Simulation summary

formula & case & method & remark & log10(rate/s⁻¹) per free site, from the gas at 1 Torr and 25 °C & log10(rate/s⁻¹) per free site, from the gas at 1 Torr and 250 °C & log10(rate/s⁻¹) per free site, from the gas at 1 Torr and 600 °C & log10 of the surface reaction rate constant in s⁻¹ at 25 °C, from the adsorbed state & log10 of the surface reaction rate constant in s⁻¹ at 250 °C, from the adsorbed state \\
\hline
Si(100)-(2×1) surface with every surface dimer terminated by one Cl per atom & etch step (*Ge)(*Si)(*SiCl)SiCl + HCl(g) → (*Ge)(*Si)SiCl2 + *SiHCl (HCl breaking the Si-Si dimer bond; Ge in place of one of the site's Si neighbours), 1.18 nm^2 surface supercell & transition-state theory on HSE06-D3(BJ)//r²SCAN+rVV10 & r2SCAN+rVV10 missed its lab check on barriers; a lower path may exist & -25.4 & -13.4 & -6.9 & -19.4 & -6.6 \\